{"formula": "CuBiO2", "sg": "P21/m", "xc": "DFT-r2SCAN", "energy relative to the Pma2 structure [meV/atom]": -225.9}